monoclinic LiCu₂SbO₄ [C2/c], (11-1) face
functional: r²SCAN
E_vac − E_VBM: 4.96 eV

cubic CePd₃S₄ [Pm-3n]
functional: r²SCAN
remark: the magnetic order is undecided
maximum local magnetic moment: 0.87 μ_B
μ_0M_s: 0.00 T
Fermi-level spin polarization magnitude: 0.00 %
lowest energy among non-FM spin configurations, referenced to FM: -2 meV per magnetic atom

Ni3CoO4 [R-3m]
functional: r2SCAN+U
shear modulus G: 100 GPa
Young's modulus E: 259 GPa

Sc5Hf2Ta3Os10 [I4/mmm]
functional: GGA-PBEsol
density: 15.70 g/cm^3
decomposition energy ΔE_d (compound minus competing phases): -9 meV/atom
density of states at the Fermi energy: 0.26 per eV per atom

tetragonal Mo₂InB₂ [I-4m2]
functional: r²SCAN
mean atomic volume: 13.2 Å3/atom

perovskite NaMoO₃
functional: r2SCAN+rVV10
remark: the magnetic order is undecided
net magnetization: 0.03 μB/atom

orthorhombic ZrGe₇O₁₆ [Immm], (010) face
functional: r²SCAN
E_surf: 0.95 J/m^2

triclinic nickel dinitrate [P-1], (01-1) face
functional: r2SCAN+U+rVV10
E_vac − E_VBM: 7.45 eV